First-principles data

W in Im-3m, (110) surface, 11.2 Å film
functional: DFT-PBEsol
average DOS within approximately ±0.2 eV of the Fermi level: 0.691 states/eV per atom

PdBr2 in R-3m, sheet, 3 layers
functional: rev-vdW-DF2
average DOS within approximately ±0.2 eV of the Fermi level: 1.760 states/eV per atom

MnP-type palladium monosilicide(100) surface, 11.1 Å thick layer
functional: DFT-PBEsol
average DOS within approximately ±0.2 eV of the Fermi level: 0.363 states/eV per atom

Sr2MnO4, (001)-cut slab, ~12 Å thick
functional: DFT-PBE
remark: not the ground state; doubtful
average DOS within approximately ±0.2 eV of the Fermi level: 0.072 states/eV per atom
spin polarisation near the Fermi level: 99.97 %

HfSn2 in P6222, (0001) surface, 12.6 Å film
functional: DFT-r2SCAN
average DOS within approximately ±0.2 eV of the Fermi level: 0.494 states/eV per atom

TiNbC2(11-20) surface in R-3m, 4.6 Å thick layer
functional: DFT-PBEsol
average DOS within approximately ±0.2 eV of the Fermi level: 0.535 states/eV per atom

PbSi2Ge3 in Imm2, (010) surface, 6.1 Å film
functional: DFT-PBEsol
average DOS within approximately ±0.2 eV of the Fermi level: 0.289 states/eV per atom

MoGeSi(100) surface in Pmn21, 5.0 Å thick layer
functional: DFT (LDA)
average DOS within approximately ±0.2 eV of the Fermi level: 0.609 states/eV per atom